Computed values

According to PET-OMat-S (machine-learned potential), a (110)-oriented surface of ZnTe (d_slab = 4.3 Å) has a surface energy of 0.19 J/m2. In the lab, the (110) surface of ZnTe (F-43m) shows a surface energy of 0.56 J/m² ((110) face, fracture energy, fracture experiments).

At the r2SCAN meta-GGA level, neutral V(C) in Ti2HfCN2 (P-3m1) (supercell size: 24 atoms) shows a density of states within about 0.4 eV of the Fermi level of 0.334 states/eV per atom.

At the HSEsol level, a sheet of ZrAsBr (P3m1) (2 layers) (remark: doubtful) shows an ionization energy of 4.91 eV.

According to DFT (PBE), a neutral Sb vacancy (next to 1 Al and 3 Ga) in GaAlSb2 (R3m) (28-atom cell, from the pure elements) (remark: doubtful) has a defect formation energy of 2.80 eV.

According to PET-OMat-S (machine-learned potential), a (0001)-oriented surface of quartz (SiO2) (P3221) (d_slab = 9.1 Å) has a surface energy of 2.24 J/m2. As measured, SiO2 (quartz, P3121) has a mean surface energy of 0.78 J/m² (powder).

At the DFT (PBE) level, a (11-20)-oriented surface of ScAlN2 (P3m1) (d_slab = 6.7 Å) shows a mean distance to the nearest neighbour of 1.898 Å, a distance between the film's outermost nuclei of 5.235 Å and a shortest distance between two atoms of 1.822 Å.

At the PBE+D3(BJ) level, a 2D sheet of HfTaSe2Te2 (Pm) (2 ML) shows a cleavage energy of 0.58 J/m2.

According to MACE-MPA-0 (machine-learned potential), a (11-20)-oriented surface of CuPt-ordered GaAlAs2 (R3m) (d_slab = 4.0 Å) has a surface energy of 0.59 J/m2.

According to DFT-LDA, Zn(Co) (next to 6 Co, 1 Ge and 6 Si) in Co4GeSi3 (R3) (1 out of 16) (remark: doubtful) has a net spin moment of the cell of 0.000 μB and a largest spin moment on one atom of 0.000 μB.

At the r²SCAN+D3(BJ) level, a 2D sheet of In2Ga4Se3S3 (Cm) (2 ML) shows a calculated smallest direct gap of 1.976 eV.

According to DFT (PBE), a (11-20)-oriented surface of ferroelectric LiNbO3 (R3c) (d_slab = 10.4 Å) has an electron affinity of 3.53 eV. Experiment gives LiNbO3 (R3c) an electron affinity of 1.5 eV.

According to PBE+D3(BJ), LaOI (P4/nmm) has a static permittivity of 13.1.

According to WC, a (001)-oriented surface of G-phase MnAl12 (d_slab = 7.4 Å) (remark: doubtful: it includes the strain energy of another functional's geometry) has a surface energy of 1.25 J/m2.

According to PET-OMat-S (machine-learned potential), a (11-20)-oriented surface of RuPdSi4 (R-3m) (d_slab = 6.0 Å) has a surface energy of 1.14 J/m2.

At the DFT (PBEsol) level, neutral In(Ga) in In3GaPAs3 (Pmm2) (32-atom cell, μ_i = μ_i(pure element)) shows a defect formation energy of 0.23 eV.

At the HSE06@PBE level, a (100)-oriented surface of ZrO2 (Pca21) (d_slab = 10.5 Å) shows an electron affinity of 3.06 eV. When ZrO2 (phase not stated) is measured, the electron affinity is 2.4 eV.

According to PBE+D3, a (110)-oriented surface of rocksalt LiCl (d_slab = 3.6 Å) has an electron affinity of 1.84 eV.

At the SevenNet-l3i5 (machine-learned potential) level, Ta3Nb2C5 (C2/m) shows a shear modulus (Hill average) of 161.4 GPa, a Young's modulus (Hill average) of 413.4 GPa and a Poisson's ratio (Hill average) of 0.281.

According to PET-OMat-S (machine-learned potential), Na6ZnSe4 (P63mc) has a volume of 25.1 Å³/atom.

According to DFT (PBE), In substituting for Cd in CdPtF6 (R-3) (1 in 4) has a lattice constant a of 5.364 Å, a lattice constant c of 14.64 Å, a mean distance from the doped site to its 6 nearest neighbours of 2.133 Å and a change in volume per atom of 1.638 %.

According to DFT (PBEsol), BaPbF2ClI (Pm) has a mean electron mass of 0.81 m_e.

At the DFT (PBEsol) level, a (010)-oriented surface of Ca2AgGe (Amm2) (d_slab = 5.8 Å) shows a density of states within about 0.2 eV of the Fermi level of 0.692 states/eV per atom.

At the rev-vdW-DF2 level, neutral V(W) (site 2 of 3) in W3MoTe8 (Pmm2) (supercell size: 24 atoms) shows a mean outward shift of the defect site's first shell of neighbours of -0.078 Å and a largest shift of a host atom of 0.268 Å.

At the DFT (PBE) level, a (001)-oriented surface of orthorhombic W2C (d_slab = 5.2 Å) (remark: doubtful) shows a density of states within about 0.2 eV of the Fermi level of 0.375 states/eV per atom.